Computed values

Mg (10$\bar{1}$0)/YGe$_3$ (001) was studied in r2SCAN+rVV10, where its work of separation W$_{sep}$ equals 1.51 J/m², its d$_{min}$ (film–substrate) equals 2.57 Å and its work function of Mg minus that of YGe$_3$ equals -0.386 eV.
Within r2SCAN+rVV10, TiSi$_2$ (010) [Cmcm]/AlGaN$_2$ (010) [wurtzite (10-10)] (remark: this method failed a lab check: work of separation) is found to have a work of separation W$_{sep}$ of 2.55 J/m².